m-ZrO₂, Hf–H complex (Hf_Zr–Hᵢ), net charge +1 e / r2SCAN / Bader charge of one O atom 3.6 Å from the defect center (higher value of the 2 types at that distance): -1.30 e / Bader charge of one O atom 4.5 Å from the defect center: -1.35 e / Bader charge of one O atom 5.3 Å from the defect center: -1.35 e
hydroxylated hexagonal La2O3(0001), with 10.0 OH per nm², O atom (in C2H6AlO; bonded to H and Al, and to La of the surface; accepting 2 H bonds from O) of the adsorbed product of the step O-AlEt2* + H2O → O-AlEt(OH)* + C2H6 (earlier: AlEt3 monomer binds at O-H and loses Et as C2H6), coverage 0.83 per nm² / r²SCAN on r²SCAN+rVV10 geometries (remark: one of several forms of this termination; the surface is metastable, as it has a lower form; the product may have lower forms) / ground-state q_Bader(O): -1.44 e
hydroxylated bixbyite In2O3(111), with 3.4 bridging OH per nm², surface O atom (bonded to Mo of the adsorbate; 3.5 Å above the adsorbate-free surface's top heavy atom) beside reacted MoF6 (split into F5MoO (with O from the slab, on In) and F (on In)), coverage 0.56 per nm² / r²SCAN on r²SCAN+rVV10 geometries (remark: other products may be lower) / ground-state q_Bader(O): -0.70 e
hydroxylated monoclinic HfO2(001), with 7.6 bridging OH per nm², surface O atom (bonded to 2 Hf, and to Mg of the adsorbate; 0.7 Å below the adsorbate-free surface's top heavy atom; one of 2 alike) beside the adsorbed product of the step O-H* + MgCp2 → O-Mg(C5H5)* + CpH, coverage 0.95 per nm² / r²SCAN on r²SCAN+rVV10 geometries (remark: the product may have lower forms) / ground-state q_Bader(O): -1.38 e / QTAIM charge of O in the presence of the core hole, including the hole's charge: -0.82 e / range of initial-state O 1s core-level shifts among like atoms (max − min): 0.25 eV
hafnon (HfSiO₄), N–P complex (NO–PSi), net charge -2 e / r2SCAN / Bader charge of one O atom 4.6 Å from the defect center: -1.44 e
hydroxylated w-ZnO(10-10), 3.0 OH_t + 3.0 OH_b + 3.0 H₂O per nm², surface O atom (bonded to H and Zn, and to Mg of the adsorbate; 0.1 Å above the adsorbate-free surface's top heavy atom) beside the adsorbed product of the step O-H* + MgCp2 → O-Mg(C5H5)* + CpH, coverage = 0.75/nm2 / r²SCAN on r²SCAN+rVV10 geometries (remark: the product may have lower forms) / ground-state q_Bader(O): -1.36 e / QTAIM charge of O in the presence of the core hole, including the hole's charge: -0.82 e
(110) surface of molybdenum with a 2×1 superstructure of oxygen in threefold hollows at half-monolayer coverage, surface O atom (bonded to 3 Mo, and to Si of the adsorbate; 0.2 Å above the adsorbate-free surface's top heavy atom) beside reacted SiH2(NHtBu)2 (split into C8H21N2Si (on O) and H (on Mo)), coverage = 0.55/nm2 / r²SCAN on r²SCAN+rVV10 geometries (remark: other products may be lower) / ground-state q_Bader(O): -1.42 e / QTAIM charge of O in the presence of the core hole, including the hole's charge: -0.92 e
C-type Y₂O₃, Si–H complex (Si_Y–Hᵢ), q = 0, Y site (6 × O, 2.28 Å) / r2SCAN / O Bader charge (mean of 3 atoms, 2.0 Å from defect centre): -1.59 e / O Bader charge (mean of 3 atoms, 2.6 Å from defect centre): -1.41 e / Y Bader charge (mean of 2 atoms, 3.5 Å from defect centre): 2.20 e / Y Bader charge (mean of 3 atoms, 3.8 Å from defect centre): 2.20 e / O Bader charge (mean of 3 atoms, 4.0 Å from defect centre): -1.47 e / Y Bader charge (mean of 2 atoms, 4.2 Å from defect centre): 2.20 e
amorphous SiO₂ with 4.1 Si-CH₃ groups/nm², surface O atom (bonded to 2 Si; 4.0 Å below the adsorbate-free surface's top heavy atom) beside reacted Hf(OiPr)4 (split into C9H21HfO3 (on O) and C3H7O (on Si)), coverage = 0.34/nm2 / r²SCAN on r²SCAN+rVV10 geometries (remark: one small patch, and a learned potential made the glass; other products may be lower) / ground-state q_Bader(O): -1.63 e / QTAIM charge of O in the presence of the core hole, including the hole's charge: -0.91 e
argutite (GeO₂), vacancy–H complex (v_O–Hᵢ), net charge +1 e / r2SCAN (remark: the H fills the vacancy) / Bader charge of one O atom 3.2 Å from the defect center: -1.29 e / Bader charge of one O atom 4.0 Å from the defect center: -1.31 e
bare β-Ga2O3(010), surface O atom (bonded to 2 Ga, and to Al of the adsorbate; 0.4 Å above the adsorbate-free surface's top heavy atom) beside reacted AlMe2Cl (split into CH3AlCl (on Ga and O) and CH3 (on Ga)), coverage 0.73 per nm² / r²SCAN on r²SCAN+rVV10 geometries (remark: the surface is metastable, as it has a lower form; other products may be lower) / ground-state q_Bader(O): -1.40 e / QTAIM charge of O in the presence of the core hole, including the hole's charge: -0.85 e
hydroxylated anatase TiO₂(001) surface (4.7 terminal OH/nm²), surface O atom (bonded to Ti; accepting an H bond from N, accepting 2 H bonds from O; 0.2 Å below the adsorbate-free surface's top heavy atom) beside reacted SiMe3(NEt2) (turned into C7H20NSi (with H from the slab, with no bond to the surface)), coverage = 0.78/nm2 / r²SCAN on r²SCAN+rVV10 geometries (remark: the real surface's full reconstruction is left out; other products may be lower) / ground-state q_Bader(O): -1.11 e / QTAIM charge of O in the presence of the core hole, including the hole's charge: -0.70 e
TiN(111)/orthorhombic Hf₀.₅Zr₀.₅O₂/TiN(111) stack with 5.6 additional O atoms per nm², O atom (bonded to 2 Zr at 2.04 to 2.10 Å and 1 Hf at 2.04 Å; 3.3 Å from the defect's centre; 3.9 Å into the orthorhombic Hf0.5Zr0.5O2 from the electrode's outer plane that the polarization points towards) at Si on Hf's site (2.0 Å into the orthorhombic Hf0.5Zr0.5O2 from the electrode's outer plane that the polarization points towards) in a stack / r2SCAN (remark: one small model of the interface; the oxide has a head-to-head domain wall; includes a wider rearrangement of the stack; atoms move off their sites) / q_Bader(O) in the ground state: -1.28 e
hydroxylated α-Al2O3(0001), with 5.1 terminal OH and 5.1 bridging OH per nm², surface O atom (bonded to 2 H and Al; donating an H bond to O; 0.3 Å below the adsorbate-free surface's top heavy atom) beside intact adsorbed EtOH, coverage 0.73 per nm² / r²SCAN on r²SCAN+rVV10 geometries (remark: a bond of the surface opens) / ground-state q_Bader(O): -1.37 e / QTAIM charge of O in the presence of the core hole, including the hole's charge: -0.85 e
amorphous Si₃N₄ terminated with 4.3 F and 4.3 NH per nm², O atom (in O2; bonded to O) of reacted O3 (split into O (on N) and O2 (on Si)), coverage = 0.86/nm2 / r²SCAN on r²SCAN+rVV10 geometries (remark: one small patch, and a learned potential made the glass; the surface is metastable, as it has a lower form; other products may be lower) / ground-state q_Bader(O): -0.20 e
clean (111) surface of iridium, O atom (in C3NiO3; bonded to C; O-C 1.16 Å; one of 2 alike) of the adsorbed product of the step Ni(CO)4 → Ni(CO)3* + CO*, coverage = 0.98/nm2 / r²SCAN on r²SCAN+rVV10 geometries (remark: the product may have lower forms) / ground-state q_Bader(O): -1.11 e / QTAIM charge of O in the presence of the core hole, including the hole's charge: -0.72 e / Bader electrons gained by the adsorbate upon core-hole creation (overestimates the charge transfer): 0.92